First-principles data

| Crystal | Symmetry | Functional | Calculated band gap [eV] |
|---|---|---|---|
| AlSiP3 | Pnma | r²SCANh | 0.96 |